compound  space group  method  partial birefringence n_g − n_m
Lu2S2BrCl  Pmm2  derived from perturbation theory for the dielectric response (r2SCAN)  0.067
GaTeCl  Pnnm  derived from perturbation theory for the dielectric response (r2SCAN)  0.210